[GGA-PBEsol] MgHg2Zn3O6 in No. 5: length of lattice vector a = 10.77 Å, length of lattice vector b = 4.735 Å, lattice constant c = 6.762 Å, mass per unit volume = 7.347 g/cc, average nearest-neighbor distance = 2.022 Å, ∠(a, c) of the conventional cell = 109.9 °
[DFT-LDA] In3Ga5N8 in No. 156: calculated maximum bandgap in the neighbourhood of the Fermi energy = 0.234 eV, calculated HOMO-LUMO gap = 0.234 eV